## a single Ag adatom on monolayer 1T-ZrS2
transition-state theory on r2SCAN+rVV10 results
remark: this method missed its lab check on barriers; may depend on the cell and k-mesh
hopping rate per path in the easiest direction at 25 °C: 2.5e+09 s⁻¹
hopping rate per path in the easiest direction at 100 °C: 9.3e+09 s⁻¹
hopping rate per path in the easiest direction at 250 °C: 4.2e+10 s⁻¹